First-principles data

1. tetragonal SnO$_{2}$ in P4$_{2}$/nmc, tetragonal: GLLB-SC theoretical energy band gap 2.39 eV; vs experiment: SnO2 (P42/mnm): band gap = 3.54 eV
2. NaMgBi in P4/nmm: HSE06 theoretical energy band gap 0.71 eV
3. tetragonal SnS$_{2}$ in I$\bar{4}$2d, tetragonal: HSE06 theoretical energy band gap 2.64 eV; vs experiment: SnS2 (CdI2 type, berndtite, P-3m1): band gap = 2.2 eV
4. cubic Heusler GaMn$_{3}$, FM ordering: LDA theoretical energy band gap 0.00 eV; vs experiment: GaMn3 (tetragonal DO22, I4/mmm): band gap = 0 eV (a metal, no gap)